Computed values

Formula	Space group	Functional	Theoretical absorption threshold measured from the band-gap energy [eV]	Direct optical absorption onset E_onset at 10 μm⁻¹ [eV]	Direct-transition absorption coefficient α(589 nm) [per μm]	Ideal solar cell efficiency η (thickness L = 0.5 μm, direct absorption) [%]
LuSb₂O₄I	P4/mmm	r2SCAN shifted to the HSE06 gap	0.69	2.76	0.49	11.9